DFT results

Task: estimate the RPBE result for ordered Hf₀.₅Zr₀.₂₅Ti₀.₂₅S₂ (No. 121).
Answer: calculated electronic band gap 0.7 eV

Task: estimate the DFT-PBE result for Y₂ZrO₅ (No. 15) (under biaxial strain of +2.25% in the (001) plane, other dimensions fixed).
Answer: calculated electronic band gap 4.1 eV